gas-phase dissociation NiCl2(thf) → NiCl(thf) + Cl, thf: tetrahydrofuran | B2GP-PLYP-D3(BJ)//ωB97X-D3(BJ) (remark: not checked against measurements) | BDE(0 K) 2.84 eV
vapor-phase SiCl(NH3) splitting into neutral SiCl and NH3 fragments | r²SCAN-D4//ωB97X-D3(BJ) (remark: not checked against measurements) | BDE(0 K) 0.96 eV